Simulation summary

Within Meep, on r2SCAN with the gap of HSE06, CaGeO5Zr (P-1) is found to have a metalens zone efficiency at 365 nm of 45.9 %.
Within Meep, on r2SCAN with the gap of HSE06, LaSiTe3 (P21/c) is found to have a metalens zone efficiency at 365 nm of 11.4 %.